Q: What does LDA give for Al4 Ga3 P7 (R3m, no. 160) (R3m ordering, 29% unlike pairs) (remark: doubtful: it includes the strain energy of another functional's geometry)?
A: The energy relative to the R3m ordering with 43% unlike pairs is -0.934 meV per atom.